Q: What does DFT-PBE give for the hcp platinum(11-20) surface (4.1 Å film)?
A: The density of electronic states g(E) within roughly 0.2 eV on either side of the Fermi level is 2.424 states/eV per atom.

Q: What does WC give for the Li3AgPCl(11-20) surface (space group R3m, No. 160) (10.6 Å film)?
A: The valence band maximum below the vacuum level is 4.4 eV.

Task: estimate the DFT (LDA) result for the ordered Ga0.6In0.4Sb(11-20) surface (space group R3m, No. 160) (8.9 Å film).
Answer: valence band maximum below the vacuum level 4.7 eV

Q: What does PET-OMat-S+D3(BJ) (machine-learned potential) give for a sheet of Ga2TeSe (space group P63mc) (2 layers)?
A: The cleaving energy is 0.3 J m-2.

Q: What does optB86b-vdW give for MoSeTe (space group P63mc, No. 186)?
A: The effective mass of electrons is 0.50 m_e.

Task: estimate the DFT-PBEsol result for the (100) surface of ScGaO3 (space group C2/m) (12.5 Å film).
Answer: electron affinity χ 3.0 eV

Task: estimate the DFT-PBEsol result for a neutral vacancy on the oxygen sublattice in a sheet of magnesium titanate (30-atom cell) (remark: doubtful).
Answer: electron affinity χ 3.1 eV

Q: What does MACE-MPA-0 (machine-learned potential) give for MnBi2Te4 (space group R-3m, No. 166) (remark: doubtful: it includes the strain energy of another functional's geometry)?
A: The formation energy is -0.2 eV per atom.

Q: What does revTPSS give for La4CuPtO8 (space group Cmmm, No. 65)?
A: The magnetization M is 0.0 μB per atom.

Q: What does PET-MAD-S 1.6 (machine-learned potential) give for the RhCuAl4(100) surface (space group I422, No. 97) (11.9 Å film)?
A: The specific surface energy is 1.7 J m-2.

Q: What does rVV10 give for a vanadium-on-tantalum substitution in TaWO4 (space group P-6m2, No. 187) (1 in 4)?
A: The cell length a is 2.904 angstrom, the c-axis length is 9.810 angstrom, the average distance from the impurity site to the 6 nearest atoms is 2.026 angstrom and the ΔV_atom/V_atom is -1.798 %.

Task: estimate the revPBE result for the ordered Ga0.5Al0.5P(11-20) surface (space group P3m1, No. 156) (11.5 Å film) (remark: doubtful: it includes the strain energy of another functional's geometry).
Answer: specific surface energy 0.6 J m-2

Task: estimate the DFT-PBEsol result for Al2GaAs3 (space group Imm2, No. 44).
Answer: V/N 23 Å³/atom

Q: What does DFT-PBEsol give for the MnCoSn(11-20) surface (space group P63/mmc, No. 194) (4.3 Å film)?
A: The specific surface energy is 1.3 J m-2.

Task: estimate the DFT-PBE result for a neutral vacancy on the magnesium sublattice (site 3 of 3) in ordered Mg0.75Zn0.25F2 (space group Pmmm, No. 47) (36-atom cell).
Answer: mean outward displacement of first-shell atoms from the defect site 0.173 angstrom and largest displacement of a host atom 0.195 angstrom

Task: estimate the DFT (LDA) result for the InGaAlAs3(11-20) surface (space group P3m1, No. 156) (4.1 Å film).
Answer: specific surface energy 0.6 J m-2